First-principles data

formula & symmetry & system & method & remark & largest shift of a host atom [Å] \\
\hline
Sr8ZnBi5 & I-4 & neutral Bi interstitial, 28-atom cell & DFT (r2SCAN) & doubtful: a label or description may not fit the structure that was computed & 2.995 \\
Nb3SiN & Cmcm & neutral B interstitial defect, simulation box of 30 atoms & DFT (r2SCAN) & - & 2.300 \\
Bi3Mg4Rb & P4/mmm & neutral Mg self-interstitial, simulation box of 32 atoms & DFT (r2SCAN) & - & 0.089 \\
Mo3ReS6Se2 & Pmm2 & neutral S-on-Se antisite, 24-atom cell & r2SCAN+D3(BJ) & doubtful: the cells may differ in a second way, such as a distortion that only some of them made, so their differences needn't come from the stated change & 0.211 \\
Rh3ScC & Pm-3m & neutral O interstitial defect, simulation box of 35 atoms & DFT (r2SCAN) & - & 0.341 \\
Sn2Ni & Fm-3m & neutral Ni self-interstitial, simulation box of 24 atoms & DFT (r2SCAN) & - & 0.040 \\
ordered W0.375Mo0.625 & Im-3m & neutral C interstitial defect, simulation box of 32 atoms & DFT (r2SCAN) & - & 0.359 \\
MgHgTe2 & P-4m2 & neutral Li interstitial, 32-atom cell & DFT (r2SCAN) & - & 0.135 \\
Nb4VO12 & P1 & neutral F interstitial defect, simulation box of 34 atoms & DFT (PBEsol) & - & 1.204 \\
ordered CdS0.375Se0.625 & P3m1 & neutral Se self-interstitial, simulation box of 48 atoms & DFT (r2SCAN) & - & 1.135 \\
Ga3NAs2 & C2221 & neutral Ga monovacancy (next to 1 N), simulation box of 24 atoms & DFT (r2SCAN) & - & 1.169 \\
KTi2F7 & Cmmm & neutral Ti interstitial, 30-atom cell & DFT (r2SCAN) & doubtful: the cell may not be fully relaxed & 0.857 \\
ordered GaAs0.8Sb0.2 & I-4 & neutral Sb self-interstitial, simulation box of 40 atoms & DFT (r2SCAN) & - & 1.512 \\
Sn4InPd3Sr2 & P-4m2 & neutral In self-interstitial, simulation box of 30 atoms & DFT (r2SCAN) & - & 2.549 \\
BaRhPd2Ga4 & R-3m & neutral Ba interstitial, 32-atom cell & DFT (r2SCAN) & - & 0.539 \\
TiHfSi2O8 & Cm & neutral O monovacancy (site 3 of 8), simulation box of 36 atoms & DFT (r2SCAN) & - & 0.355 \\
Au2K3RbP2 & Pm & neutral Au self-interstitial, simulation box of 32 atoms & DFT (r2SCAN) & - & 0.998 \\
ZnSi3O7 & Cc & neutral Zn self-interstitial, simulation box of 44 atoms & DFT (r2SCAN) & - & 1.617 \\
MoHfAs & P31m & neutral O interstitial defect, simulation box of 27 atoms & DFT (r2SCAN) & - & 0.173 \\
SnCuAgTe3 & P21/m & neutral Cu antisite on the Te site (next to 3 Ag, 2 Sn and 1 Te), simulation box of 24 atoms & DFT (r2SCAN) & doubtful: the cells may differ in a second way, such as a distortion that only some of them made, so their differences needn't come from the stated change & 0.603 \\
BiGaZn & F-43m & neutral N interstitial defect, simulation box of 24 atoms & DFT (r2SCAN) & - & 0.941 \\
TiMg4SiO8 & C2/m & neutral O self-interstitial, simulation box of 28 atoms & DFT (r2SCAN) & - & 0.559 \\
Y2SiMoO8 & C2 & neutral Mo self-interstitial, simulation box of 24 atoms & DFT (r2SCAN) & - & 0.383 \\
rock-salt YSe & Fm-3m & neutral Y interstitial, 32-atom cell & DFT (r2SCAN) & - & 0.919 \\